With transition-state theory on rev-vdW-DF2//r²SCAN+rVV10, we obtain for the etch step (*Si)(*SiH)2SiH + HF(g) → (*Si)(*SiH)2SiF + H2(g) (HF replacing H) on Si(110), with one H on each top Si atom (1.25 nm² cell) (remark: r2SCAN+rVV10 missed its lab check on barriers) a log10 of the elementary-step rate per free surface site in s⁻¹ from the gas at p = 1 Torr and T = 25 °C of -15.4, a log10 of the elementary-step rate per free surface site in s⁻¹ from the gas at p = 1 Torr and T = 250 °C of -7.3, a log10 of the elementary-step rate per free surface site in s⁻¹ from the gas at p = 1 Torr and T = 600 °C of -3.0 and a log₁₀ of the surface reaction rate constant k (s⁻¹) from the adsorbed state at 25 °C of -8.6.